{"compound": "Co₅Os₃", "space_group": "Cmmm, No. 65", "method": "DFT-r2SCAN", "incompressibility [GPa]": 259}
{"compound": "Pr6MoO12", "space_group": "R-3", "method": "DFT-r2SCAN", "calculated density [g/cm3]": 6.35, "decomposition energy (negative if stable) [meV atom⁻¹]": 14}
{"compound": "Ba2YGaTe5", "space_group": "Cmc21", "system": "temperature: 300, mass of: Ba, mass: 34.3", "method": "Boltzmann equation in r2SCAN, with Ba's mass set to 34.3", "wave-like tunneling fraction of the lattice thermal conductivity at 300 K from the Boltzmann transport equation in r2SCAN with the mass of one element altered [%]": 6.90, "relative weight of four-phonon processes in the scattering of heat-conducting phonons at 300 K after changing the mass of one atomic species (r2SCAN Boltzmann transport) [%]": 7.1, "mean free path Λ50 at which the normalized cumulative κ_lat reaches 0.5 (r²SCAN BTE, one element's mass modified, T = 300 K) [nm]": 27.3, "κL along a at 300 K (BTE, r2SCAN, one element's mass modified) [W/m-K]": 2.95, "b-direction κph at 300 K from the Peierls–Boltzmann equation at the r²SCAN level, with one element assigned a different atomic mass [W/m-K]": 0.71, "κph ∥ c (300 K, phonon BTE, DFT-r2SCAN, modified mass for one element) [W/m-K]": 0.87}
{"compound": "K₂Ti(AsO₄)₂", "space_group": "P-3, No. 147", "system": "gap: G0W0", "method": "MPB, on r2SCAN with the gap of G0W0@r2SCAN", "lower wavelength bound of a waveguide's anomalous-dispersion regime [nm]": 750}
{"compound": "MgZn₄Te₅", "space_group": "I-4, No. 82", "method": "at 0 K, r2SCAN", "largest clamped electro-optic coefficient [pm/V]": 4.07, "n³r^S in the optimum orientation [pm/V]": 77.7, "maximum ratio of clamped n³r to the dielectric constant in the field direction [pm/V]": 7.92}
{"compound": "Zn₄SeS₃", "space_group": "I-42m, No. 121", "system": "temperature: 900, bands: hse06, carriers: electrons, doping: 19", "method": "AMSET without the carriers' screening of phonons (r2SCAN's bands fitted to HSE06's, with spin-orbit coupling)", "n-type carrier mobility at 900 K computed with AMSET [cm²/(V s)]": 54, "AMSET electron mobility along the second-best axis at 900 K [cm²/(V s)]": 52, "fraction of electron scattering due to polar phonons in the pure crystal at 900 K [%]": 95, "inverse electron lifetime due to polar phonons in the impurity-free crystal at 900 K [per ps]": 145.7, "μe (n = 10¹⁹ cm⁻³, 900 K, AMSET) [cm²/(V s)]": 45, "electrical conductivity at an electron concentration of 10¹⁹ cm⁻³ and 900 K (AMSET) [S/cm]": 72}
{"compound": "SmAgAs₂", "space_group": "Pnma, No. 62", "method": "DFT-r2SCAN", "atomic volume [A^3/atom]": 21.3}
{"compound": "Sr4SbAsO", "space_group": "P4/nmm", "system": "temperature: 300", "method": "DFT-HSE06", "c-axis lattice thermal conductivity at 300 K from the Boltzmann transport equation with HSE06 [W/m-K]": 0.87}
{"compound": "zinc blende HgTe (210) surface", "method": "DFT-r2SCAN", "surface energy per unit area [J m⁻²]": 0.23}
{"compound": "InGaAsP", "space_group": "R3m, No. 160", "system": "temperature: 600, bands: hse06, carriers: holes, doping: 19", "method": "strained cells' levels (r2SCAN, without spin-orbit coupling)", "hole deformation potential Ξh [eV]": 3.3}
{"compound": "Sr₂Pt₂Cu (001) surface", "space_group": "Immm, No. 71", "method": "DFT-r2SCAN", "surface energy per unit area [J m⁻²]": 0.71}
{"compound": "ZrTi₂N (100) surface", "space_group": "Cmmm, No. 65", "method": "DFT-r2SCAN", "surface energy per unit area [J m⁻²]": 1.97}